Simulation summary

r²SCAN+SOC gives CaCu₂Se₂ in P3̄m1 a formation energy of -1.0 eV/atom.